Computed values

monoclinic ZrO₂, (Hᵢ + F_O) complex, charge 0, on the O site with 3 Zr at 2.05 to 2.16 Å by r2SCAN (remark: such values missed their lab check, which had only other elements) -> initial-state Zr 3d binding-energy shift from the perfect crystal (one atom 1.8 Å from the defect's centre) 0.08 eV, initial-state Zr 3d binding-energy shift from the perfect crystal (one atom 2.5 Å from the defect's centre) 0.26 eV, initial-state Zr 3d binding-energy shift from the perfect crystal (one atom 2.6 Å from the defect's centre) 0.26 eV, initial-state Zr 3d binding-energy shift from the perfect crystal (one atom 3.0 Å from the defect's centre) -0.07 eV, initial-state Zr 3d binding-energy shift from the perfect crystal (one atom 3.1 Å from the defect's centre) 0.05 eV, initial-state Zr 3d binding-energy shift from the perfect crystal (one atom 4.7 Å from the defect's centre) -0.22 eV